First-principles data

ScVSi2 (Pmn21) | PBE | lattice parameter along the a axis: 3.627 Å | lattice constant b: 6.760 Å | unit-cell parameter c: 5.059 Å | D_calc: 4.072 g/cm3 | mean nearest-neighbour (NN) spacing: 2.492 Å | shortest nearest-neighbor distance: 2.405 Å